Simulation summary

[PW91] C49 TiSi2 (remark: doubtful: it includes the strain energy of another functional's geometry): energy relative to the Fddd structure = -7.64 meV/atom